DFT results

PBEsol run on an α-In2Se3-type monolayer of In2S3, uniform polarization reversal at fixed lattice (remark: not checked against measurements) finished: switching barrier = 29.70 meV per 5-atom cell
r2SCAN+rVV10 run on single layer of Ga2Se3 adopting an α-In2Se3-type lattice, with +1% strain applied biaxially, polarization flipped uniformly at constant lattice parameters (remark: not checked against measurements) finished: switching barrier = 30.80 meV per 5-atom cell
r2SCAN run on an α-In2Se3-type monolayer of Ga2S3, uniform polarization reversal at fixed lattice (remark: not checked against measurements) finished: switching barrier = 75.21 meV per 5-atom cell
HSE06 on r2SCAN+rVV10 geometries run on In2Se3 monolayer (α-In2Se3 type), with +1% strain applied biaxially, polarization flipped uniformly at constant lattice parameters (remark: not checked against measurements; not at this method's own saddle) finished: switching barrier = 98.83 meV per 5-atom cell